DFT results

DFT-LDA predicts that BeHg₃Te₄ (I-42m) has a heat of formation of -0.18 eV/atom.